First-principles data

At the r2SCAN+rVV10 level, Pb substituting for Mo (site 2 of 2) in Zn3Mo2O9 in P21/m (1 in 4) shows a net spin moment of the cell of 2 μB and a largest spin moment on one atom of 0.844 μB.
At the DFT (PBEsol) level, CuCeOTe in P4/nmm, no. 129 shows a magnetic moment of 0.25 μB per atom.
According to DFT (PBEsol), the (110) surface of VNi2Al3 in P4/mmm (5.9 Å film) (remark: doubtful) has a work function of 4.63 eV.
At the hybrid DFT (HSE06) level, a neutral Te vacancy in PtGeTe in P213 (24-atom cell) shows a calculated widest gap near the Fermi level of 0.375 eV and a calculated gap between filled and empty levels of 0.375 eV.
According to DFT (PBEsol), TiNbMn4 in P-3m1 has a formation energy of -0.26 eV per atom.
According to hybrid DFT (HSE06), a neutral vanadium antisite on the Mn site in MnV2Ti in Immm, no. 71 (36-atom cell) has a density of states within about 0.4 eV of the Fermi level of 0.749 states/eV per atom.
At the DFT (r2SCAN) level, the Al3NiRh2Zr2Hf (0 1 0) surface in Amm2, no. 38 (12.1 Å film) shows a density of states within about 0.2 eV of the Fermi level of 0.674 states/eV per atom.
According to HSE03, a (110) thin film of InZnBa2 (about 14 Å thick, with Sr for the outermost Ba) has a work function of 2.92 eV.
According to DFT (PBEsol), the omega-phase titanium (10-11) surface (6.8 Å film) has a density of states within about 0.2 eV of the Fermi level of 1.827 states/eV per atom.
According to DFT (r2SCAN), a neutral F vacancy in NiRhF6 in R-3 (32-atom cell) (remark: doubtful) has a calculated widest gap near the Fermi level of 0.837 eV.
According to BLYP, the Au4Lu (1 0 0) surface in I4/m, no. 87 (9.9 Å film) has a work function of 4.05 eV.
At the DFT (PBEsol) level, a (100) thin film of Nb8Ta (about 10 Å thick, with Cr for the outermost Nb) shows a magnetic moment of 0.69 μB per atom.